| compound | symmetry | system | functional | remark | site energy relative to the r2SCAN ground-state site (Cl with 3 Al, 3 Ti, 5 N neighbours, host N off lattice sites), no zero-point correction [eV] |
|---|---|---|---|---|---|
| AlTiN$_{2}$ | I4$_{1}$/amd, tetragonal | Cl interstitial, non-ground-state site, Cl occupying an N site and displacing that N, CN 3 Al / 3 Ti / 5 N, host N off lattice sites, d = 0.10 Å to nearest ideal N site | r²SCAN+rVV10 on rescaled r²SCAN geometries | not checked against measurements; the small cell strains the interstitial, raising its energy | 0.04 |